DFT results

When interstitial O near the interface of Al2O3 on As-terminated In0.5Ga0.5As(001) (5.2 Å into the amorphous Al2O3 from interface 2, the lower As-terminated (001) face of In0.5Ga0.5As against Al2O3, bonded to 3 Al at charge -2) is calculated with TASK (remark: one site in one model; shallow levels aren't counted), the charge state stable throughout the band gap of In0.5Ga0.5As is -2 e.